* (021)-oriented Cu3Cd2O5 surface in Cmmm, no. 65: r²SCAN (remark: may be polar) E_surf 0.84 J/m²
* GeSi7 in P-43m, no. 215, interstitial fluorine: r²SCAN (remark: with the framework broken) binding energy of an extra fluorine atom to the host lattice 1.55 eV
* MgCd3Te4 in Amm2, (001) surface: r²SCAN+rVV10 E_surf 0.46 J/m²
* Ta4InC2 in Cmcm: r²SCAN shear modulus 87 GPa, E 230 GPa
* Tb2Hf2O7 pyrochlore: HSE (remark: 4f levels left out) calculated energy band gap 4.81 eV
* (100)-oriented Y2Zr3Ge4 surface in Pnma, no. 62: DFT-LDA E_surf 1.76 J/m²
* NaAgGa2O4 in I-4, no. 82: r²SCAN bulk modulus K 96 GPa
* NiSiO3 in C2/c, no. 15, neutral nickel vacancy: r²SCAN+U vacancy-induced change in total magnetic moment 0.63 μB
* Pb2Ti3O8 in C2/m, N on O's site: the study of a defect (r²SCAN+rVV10, against HSE06's band edges) defect formation energy E_f (E_F at midgap, most favorable chemical potentials) 1.89 eV, defect formation energy E_f (most stable site, E_F at mid-gap, growth conditions favoring the defect) 1.89 eV
* Ag3TeS in P21/c, no. 14, carriers: holes: HSE hole mass m_h along the lowest-mass direction with the HSE06 hybrid functional 0.27 m₀, largest principal hole effective mass (HSE06) 1.49 m₀, assured m*_DOS,h (HSE06) 0.60 m₀, valence-band N_v*K* at the HSE06 level 1.3, assured HSE06 complexity factor for holes 1.3, min[E_VB1(k) − E_VB2(k)] for the top two valence bands near the VBM (HSE06) 0.38 eV
* Cs2SiS3 in C2/m, no. 12: r²SCAN+rVV10 volume 32.4 Å³/atom
* NaGdTiO4 in Pbcm, no. 57: r²SCAN+U bulk modulus K 117 GPa